PBEsol+U run on MgO3V (No. 63), S incorporated on the O sublattice (S_O) (2-fold site), substitution level 1/24 finished: total spin moment per cell = 8.001 Bohr magnetons, maximum spin magnetic moment on a single atom = 1.100 Bohr magnetons
v2-sregTM run on NiAg8 (I4/mmm), Au substituting for Ag (next to 10 Ag and 2 Ni), 1 in 24 finished: electronic DOS in a window of about ±0.4 eV centered on the Fermi energy = 0.423 states/eV per atom
DFT-HSE06 run on CoSn8 (No. 189) (remark: doubtful: it includes the strain energy of another functional's geometry) finished: heat of formation = 0.2 eV/atom
GAM run on GeMoSi3W (010) surface (No. 63), thickness t = 7.9 Å (remark: doubtful: it includes the strain energy of another functional's geometry) finished: surface energy = 2.9 J m-2
HSE12s run on BaRh4Sn6 (001) surface (No. 121), thickness t = 9.6 Å (remark: doubtful: it includes the strain energy of another functional's geometry) finished: surface energy = 1.0 J m-2
r2SCAN+SOC run on C3Hf2Mo2 (No. 2), neutral Hf self-interstitial (Hf_i), vs. pure elements, 35 atoms/cell (remark: doubtful: it includes the strain energy of another functional's geometry) finished: E_form = 6.9 eV
optB88-vdW run on Ge4N4OS (No. 8) finished: theoretical band gap = 2.5 eV
DFT-PBEsol run on AsBiNa6 (11-20) surface (No. 187), thickness t = 13.1 Å finished: theoretical band gap = 0.0 eV
DFT (LDA) run on In3S2Te2 (No. 2) finished: electronic DOS in a window of about ±0.4 eV centered on the Fermi energy = 0.266 states/eV per atom
DFT-r2SCAN run on BiScTe3, neutral Sc antisite on the Bi site (ScBi) in a sheet, periodic cell with 35 atoms (remark: doubtful) finished: VBM depth below vacuum = 6.3 eV
DFT-HSE06 run on pyrite-type GeN2 (No. 205), Bi incorporated on the Ge sublattice (BiGe), substitution level 1/8 finished: theoretical widest gap in the density of states around E_F = 1.404 eV, theoretical HOMO-LUMO gap = 0.000 eV
DFT-r2SCAN run on fergusonite LuNbO4 (C2/c), Pb substituting for Lu, 1 in 4 finished: unit-cell parameter a = 7.027 Å, lattice parameter b = 10.96 Å, cell parameter along the c axis = 5.068 Å, average bond length at the dopant site (8 nearest neighbors) = 2.410 Å, volume change per atom = 2.376 %
AM05 run on Cs2RuCl4Br2 (I4/mmm) finished: electronic DOS in a window of about ±0.4 eV centered on the Fermi energy = 0.474 states/eV per atom, electron spin polarization in an energy window around E_F = -87.18 %, maximum spin magnetic moment on a single atom = 1.405 Bohr magnetons
DFT-PBEsol run on Ga2PdSc3, (101) surface slab, approximately 9 Å thick, {310} in cubic notation, with aluminum replacing the outermost gallium finished: average distance from each atom to its closest neighbor = 2.781 Å, distance between the outermost atomic planes = 8.338 Å, substituent–host nearest-neighbor distance in the film = 2.869 Å
HSE12 run on InLa4Te3 (100) surface (No. 139), thickness t = 6.4 Å finished: WF = 3.2 eV
DFT-HSE06 run on MgYAlGe2 (P3m1) finished: electronic DOS in a window of about ±0.4 eV centered on the Fermi energy = 0.110 states/eV per atom
DFT-r2SCAN run on MoNbW4 (No. 156), neutral Mo vacancy (VMo), vs. pure elements, 36 atoms/cell (remark: doubtful) finished: E_form = 4.5 eV
DFT-r2SCAN run on Al3CuPt (11-20) surface (No. 156), thickness t = 8.4 Å finished: WF = 4.7 eV
DFT (LDA) run on AlB2-type Si2U (11-20) surface, thickness t = 6.0 Å finished: WF = 4.1 eV [lab value: Si2U (phase not stated): work function 3 eV (thermionic emission)]
PET-MAD-S 1.6 (machine-learned potential) run on AlCHf2 MAX phase finished: G_Hill = 112.9 GPa, Hill Young's modulus E_H = 263.9 GPa, elastic stiffness coefficient c11 = 291.4 GPa, elastic stiffness coefficient c12 = 49.65 GPa, elastic stiffness coefficient c13 = 65.91 GPa, elastic stiffness coefficient c33 = 250.2 GPa
r2SCAN+D3(BJ) run on Pt4SSe7 (No. 156), Sb incorporated on the Pt sublattice (SbPt) (site 4 of 4), substitution level 1/12 finished: electronic DOS in a window of about ±0.4 eV centered on the Fermi energy = 0.185 states/eV per atom
DFT-r2SCAN run on BaPdSn (P213), (110) surface, 10.0 Å film finished: electronic DOS in a window of about ±0.2 eV centered on the Fermi energy = 0.431 states/eV per atom
DFT-PBEsol run on GaN2Zr3 (No. 194), Al incorporated on the Ga sublattice (AlGa), substitution level 1/6 finished: electronic DOS in a window of about ±0.4 eV centered on the Fermi energy = 0.445 states/eV per atom
DFT-PBEsol run on Cl5Cs2HfI (No. 107) finished: B_0 = 11 GPa